DFT results

1. oxygen interstitial in melt-quenched amorphous InGaZnO$_4$ (270 K/ps), at a site where it rests at charge 0 as a peroxide ion, with O bonded to In at 2.16 Å, In at 2.19 Å, Zn at 2.37 Å, and O bonded to Zn at 1.96 Å, Zn at 2.06 Å: DD-PBE0 (remark: a learned potential made the glass; not checked against measurements, and a related check on crystals missed; a single hole may be bound too weakly; one site in one model; a lower form of another sort isn't counted) defect correlation energy U_eff -1.03 eV
2. interstitial H near the interface of SiO2 on the polar faces of 4H-SiC, 1.6 Å into the amorphous SiO2 from interface 1, the Si face, (0001), of 4H-SiC against SiO2, bonded to 1 O at charge +1, bonded to 1 Si at charge -1: r2SCAN (remark: one site in one model; the H stays a proton, with its electrons on the stack's own atoms; its depth differs with its charge; the same calculation in HSE06 missed its lab check) effective U for charge state 0 -1.51 eV